Simulation summary

According to DFT-r2SCAN, polar orthorhombic (Pca21) Hf0.5Zr0.5O2 with Ca on 3.12% of the cation sites and compensating vacancies on 1.56% of the O sites ((111) film at 0% biaxial strain, one quasi-random Zr16Hf15CaO63 cell, uniform polarization reversal through the tetragonal structure) (remark: not checked against measurements) has an energy barrier for polarization reversal of 49.0 meV per formula unit, an energy difference between the reversed and initial states at fixed dopant positions of 16.8 meV per formula unit and a half the switched polarization along c of 47.3 μC cm⁻².
At the ωB97X-D3(BJ) level, the transition state of the gas-phase abstraction Ir(EtCp)(chd) + CH3 → Ir(cyclo[C(CHCH3)CHCHCHCH])(chd) + CH4 (doublet path; chd: 1,3-cyclohexadiene) shows a bond-breaking C···H distance of 1.29 Å, a Mayer bond order (MBO) of the C–H bond being broken of 0.55, a forming C–H bond length of 1.41 Å and a Mayer's bond order for the nascent carbon-hydrogen bond of 0.49.
At the DFT-r2SCAN level, an O atom (bonded to 2 Ga and 1 Zn; 3.49 Å from the defect) at an O vacancy (charge +2; the missing O was bonded to 2 In and 2 Ga; nearest metals In at 2.2 Å, In at 2.5 Å, Ga at 2.5 Å, Ga at 2.6 Å and In at 3.0 Å) in In-Ga-Zn oxide (amorphous, 2:1:1 metal atomic ratio) (remark: not checked against measurements; a learned potential made the glass; includes a lasting rearrangement of the glass; without the cell's charged background, about 0.2 eV higher per unit of positive charge; with the core hole its sign may differ) shows an initial-state oxygen 1s core-electron binding energy minus its mean value in the film without defects of 0.90 eV and an initial-state O 1s core-level binding energy shift relative to the same atom in the defect-free structure of 0.14 eV.
At the DFT-PBEsol level, polar Pca2₁ Hf0.25Zr0.75O2 containing Sr on 3.12% of cation sites together with compensating O-site vacancies on 1.56% of O sites (zero pressure, one Zr24Hf7SrO63 SQS) (remark: not checked against measurements) shows an a-axis lattice constant of 5.260 Å, a b-axis lattice constant of 5.048 Å and a c-axis lattice parameter of 5.088 Å.
At the LAK on r2SCAN geometries level, Si3Ge (P-4m2) with Sb on 4.17% of the Si sites (1.5×10²¹ cm⁻³) (ordered alloy, periodic array of neutral dopants, site beside 2 Si and 2 Ge, at the undoped r2SCAN lattice, site symmetry mm2, no spin-orbit coupling) (remark: the same calculation in HSE06 missed its lab check; another form is close in energy, and other methods may prefer it) shows an optical effective mass of the undoped host in the rigid-band approximation at the same electron concentration of 0.473 m0 and an unscreened plasma energy of the undoped host in the rigid-band approximation at the same electron concentration of 2.10 eV.
According to optB88-vdW//r2SCAN+rVV10, the reaction Hf(NMe2)4 → HfC8H24N4(H)* (in which the surface's O-H bond parts, with what it took from the surface in brackets; Hf(NMe2)4 = tetrakis(dimethylamido)hafnium) at a full inhibitor layer of butanethiol (bound by BuSH + OH* → C4H9S* + H2O; 3.3 per nm²), less one molecule per cell, on a-HfO2 with a surface OH coverage of 6.7 per nm² (A = 1.19 nm² per cell) (remark: not checked against measurements; from a constrained structure, not a true saddle; one patch of a glass that a learned potential made) has an apparent barrier (transition state vs. separated reactants) of -1.14 eV and a change in transition-state energy on inhibition, inhibited minus uninhibited, most favourable site on each surface of 1.14 eV.
At the ωB97M-V/SMD//B3LYP-D4 level, Si–Si scission by HF(aq) at SiH(OH)-Si in a Si(100) cluster model (edge site, H-terminated Si10 cage) (associative attack at 1 molar etchant, with 3 more water molecules included explicitly) (remark: this method missed its lab check) shows a Gibbs free energy of the reactant complex relative to the separated reactants at 25 °C of 17.2 kJ/mol, a ΔG of the first intermediate (adduct) vs. separated reactants at 25 °C of 53.7 kJ/mol, a Gibbs energy change from the separated reactants to transition state 2 (Si–Si bond scission) at 25 °C of 66.6 kJ/mol, a second-intermediate free energy referenced to the free reactants (bond broken, entering group bonded to the centre, 25 °C) of 57.5 kJ/mol, a Gibbs free energy of TS3 (2 H transfers) relative to the separated reactants at 25 °C of 60.4 kJ/mol and a free energy of the product complex with respect to the isolated reactants at 25 °C of -72.7 kJ/mol.
At the r2SCAN-D4//ωB97X-D3(BJ) level, the dissociative (e,2e) reaction of gas-phase ZrCl3(NC4H8) leading to neutral ZrCl3 and structurally rearranged NC4H8⁺ (ligand: pyrrolidino) (remark: not checked against measurements) shows a thermodynamic threshold (T = 0 K) of 9.04 eV.